First-principles data

Ge2BiSb3Te8 [Cm], sheet, 1 layer | r2SCAN+rVV10 (remark: doubtful) | E_vac − E_CBM: 4.12 eV
rutile GeO2 [P42/mnm], (100) surface, 11.2 Å film | PBE+D3(BJ) | E_vac − E_CBM: 6.52 eV
CSi2N4 [P21/m], (010) surface, 6.9 Å film | r²SCAN (remark: doubtful: the cell isn't fully relaxed) | E_vac − E_CBM: 4.11 eV
ordered AlSe0.5S0.5, two-dimensional (2D) nanosheet | HSEsol | E_vac − E_CBM: 3.86 eV
In2AlSb2As(11-20) [#156], d_slab = 6.6 Å | PBEsol | E_vac − E_CBM: 4.66 eV
Al2O3(11-20) [#148], d_slab = 9.6 Å | HSE06@PBE | E_vac − E_CBM: 3.19 eV; vs measured: Al2O3 (phase not stated): electron affinity = 1.92 eV
Ga2TeSe [R3m], sheet, 1 layer | revPBE+D3(BJ) (remark: doubtful) | E_vac − E_CBM: 3.62 eV
In2S3 [R-3m], sheet, 2 layers | r2SCAN+D4 | E_vac − E_CBM: 5.82 eV
NaGeN(11-20) [#186], d_slab = 7.8 Å | PBE | E_vac − E_CBM: 2.24 eV
ordered In0.5Al0.5N(110) [#122], d_slab = 8.3 Å | PBE+rVV10L | E_vac − E_CBM: 4.38 eV
In4GaAs5 [Imm2], (100) surface, 8.6 Å film | SCAN | E_vac − E_CBM: 4.09 eV
Cr2I2ClBr3, sheet | MS2 (remark: doubtful) | E_vac − E_CBM: 4.41 eV